monoclinic HfO$_{2}$, pair made of oxygen-site sulfur and an oxygen vacancy, charge -1, spin 1/2, on the O site with 3 Hf at a mean 2.08 Å and the O site with 3 Hf at a mean 2.08 Å, about C1 symmetry, nucleus: O with 4 Hf at 2.14 to 2.26 Å, 2.14 Å from the atom with the most spin by DFT-HSE06 (remark: this charge is never the stable one; the sign means little, as η is near 1) → quadrupole coupling eQVzz/h of ¹⁷O 0.28 MHz, field-gradient asymmetry η 0.94